Task: estimate the GGA-PBEsol result for Cd4ZnSTe4 in R3m (-1.5% biaxial strain in the (11-20) plane, other dimensions held).
Answer: energy relative to the unstrained cell 4.683 meV/atom and mean in-plane stress, positive in tension -1.669 GPa

Task: estimate the HSE03 result for MnP-type NiSi in No. 62 ((100) in-plane biaxial strain of +2%) (remark: doubtful).
Answer: energy relative to the unstrained cell 6.161 meV/atom

Task: estimate the r²SCAN result for CuPS3 in No. 136 (ε_[001] = +3.6%, uniaxial).
Answer: energy relative to the unstrained cell 5.008 meV/atom and uniaxial stress, positive in tension 2.214 GPa

Q: What does PET-OMat-S (machine-learned potential) give for ordered Ta0.25Nb0.75Mo in No. 47 (ε_[010] = +0.8%, uniaxial)?
A: The energy relative to the unstrained cell is 0.399 meV/atom and the uniaxial stress, positive in tension is 0.982 GPa.

Task: estimate the MACE-MPA-0 (machine-learned potential) result for spinel CdIn2O4 in No. 227 (+2.4% biaxial strain in (111), no Poisson relaxation).
Answer: energy relative to the unstrained cell 14.13 meV/atom and mean in-plane stress, positive in tension 6.158 GPa

Task: estimate the LDA result for Al2CO in No. 115 ((001) in-plane biaxial strain of +1%).
Answer: energy relative to the unstrained cell 1.420 meV/atom and mean in-plane stress, positive in tension 2.173 GPa

Q: What does GGA-PBEsol give for Ba4O3 in No. 215 ((111) in-plane biaxial strain of +2.4%)?
A: The energy relative to the unstrained cell is 5.516 meV/atom and the mean in-plane stress, positive in tension is 1.172 GPa.

Q: What does SevenNet-l3i5 (machine-learned potential) give for MgCd5Te6 in No. 21 (under +4.5% shear between [010] and [001])?
A: The energy relative to the unstrained cell is 3.701 meV/atom and the shear stress is 0.733 GPa.

Task: estimate the r²SCAN result for α-quartz SiO2 in P3221 (+2% biaxial strain in the (0001) plane).
Answer: energy relative to the unstrained cell 2.706 meV/atom and mean in-plane stress, positive in tension 1.665 GPa

Task: estimate the r²SCAN result for K3AlP2 in No. 72 ((001) in-plane biaxial strain of +2.4%).
Answer: energy relative to the unstrained cell 4.637 meV/atom and mean in-plane stress, positive in tension 1.028 GPa

Q: What does PET-OMAD-S (machine-learned potential) give for alpha-AgGaO2 in R-3m (+2% uniaxial strain along [11-20], other dimensions held)?
A: The energy relative to the unstrained cell is 3.256 meV/atom and the uniaxial stress, positive in tension is 4.284 GPa.

Q: What does r²SCAN give for KCaBr3 in No. 63 (-2.25% biaxial strain in (001), no Poisson relaxation)?
A: The energy relative to the unstrained cell is 5.184 meV/atom and the mean in-plane stress, positive in tension is -1.210 GPa.

Task: estimate the SevenNet-l3i5 (machine-learned potential) result for B3 BeSe (+2.4% biaxial strain in (111), no Poisson relaxation).
Answer: energy relative to the unstrained cell 11.56 meV/atom and mean in-plane stress, positive in tension 4.178 GPa

Q: What does WC give for MgCd2Se3 in No. 36 ((001) in-plane biaxial strain of +2%)?
A: The energy relative to the unstrained cell is 5.373 meV/atom and the mean in-plane stress, positive in tension is 1.540 GPa.

Q: What does GGA-PBEsol give for ordered PtI0.5Br1.5 in No. 1 ((001) in-plane biaxial strain of -1%)?
A: The energy relative to the unstrained cell is 0.363 meV/atom and the mean in-plane stress, positive in tension is -0.211 GPa.

Task: estimate the r²SCAN result for CsYHgF6 in No. 149 (ε_[0001] = +1%, uniaxial).
Answer: energy relative to the unstrained cell 0.092 meV/atom and uniaxial stress, positive in tension 0.130 GPa